First-principles data

ωB97X-D3(BJ) gives the gas-phase insertion SiH2I2 + SiF2 → SiHF2SiHI2 a Hirshfeld charge on the less positive Si at the reaction site in the product of 0.16 e and a Hirshfeld charge on the more positive Si at the reaction site in the product of 0.40 e.